{"compound": "KSnP", "space_group": "R3m", "method": "HSE06", "calculated bandgap [eV]": 1.4}
{"compound": "ZrIr5Al4", "space_group": "P4/mmm", "method": "r2SCAN", "calculated bandgap [eV]": 0.0}